First-principles data

Q: What does r2SCAN meta-GGA give for neutral V_{Mn} in MnNbAs (P-62m) (simulation box of 27 atoms) (remark: not the ground state)?
A: The mean outward relaxation of the nearest neighbours around the defect is -0.179 angstrom and the maximum host-atom displacement is 0.239 angstrom.